Computed values

[TM] rock-salt lead sulfide, Sb at the S position, 6.25% Sb doping (remark: doubtful): net spin magnetic moment per cell = 0.077 μ_B, maximum atom-resolved spin moment = 0.016 μ_B